First-principles data

With r2SCAN+rVV10, we obtain for the band of the symmetric C-H stretch of CH3 bonded to Si (3 modes per cell) at the reacting site before the step O-SiMe3* + Si2Cl6 → O-Si(SiCl3)Cl2* + SiMe3Cl (earlier: SiMe3(NMe2) binds at O-H and loses NMe2 as HNMe2; SiCl3 = trichlorosilyl) on α-cristobalite SiO2(101) with 4.9 single silanols per nm² (1.6 nm² cell) a bond length averaged over the stretching bonds of 1.095 Å and a Cartesian IFC between the bonded atoms in the bond direction of 30.0 eV/Å².